Simulation summary

Within r²SCAN, F in an interstitial site at the coincidence boundary between WSi<sub>2</sub>(110) (tetragonal) and SiC(111) (3C polytype, Si-terminated) (one impurity atom per 0.71 nm², near-coincidence match of 4:9 surface cells, in-plane rotation 0.2°, misfit accommodated by straining SiC -1.7% and -2.5%) (remark: not checked against measurements; an idealized interface, with no sites tried inside the SiC; includes a transfer of charge that parted faces wouldn't have) is found to have a free-surface segregation energy from an interstitial site in bulk WSi2 (negative if bound) (solute on the SiC fracture surface) of -8.66 eV.
the interfacial H interstitial in the coincidence cell of tetragonal WSi<sub>2</sub>(110) on Ta-terminated WC-type TaN(0001) (one impurity atom per 0.71 nm², near-coincidence match of 4:9 surface cells, in-plane rotation 0.2°, misfit accommodated by straining TaN 3.1% and 2.3%) was studied in r²SCAN (remark: not checked against measurements; an idealized interface, with no sites tried inside the TaN; the host has moments that may be an artifact; the conductor would break within itself first), where its free-surface segregation energy from an interstitial site in bulk WSi2 (negative if bound) (solute on the WSi2 fracture surface) equals -2.07 eV.